Calculated properties

intermetallic Sr₂CdAl₃ [R3̄m] by DFT-r2SCAN -> average volume per atom 24.5 A^3/atom
Ca₂SiC₂ [Ibam] by DFT-r2SCAN -> average volume per atom 14.8 A^3/atom